First-principles data

The point defect Ir_i in monoclinic hafnium dioxide (overall spin moment 1 μB when the defect charge is +2, 0 μB when it is +1) was studied in HSE06 (remark: such barriers missed their lab check, and real ones can be far lower), where its Eb,n (classical, CC diagram, q = +2 before capture) equals 1.34 eV and its Marcus activation energy for electron capture by the defect in charge state +2 equals 1.55 eV.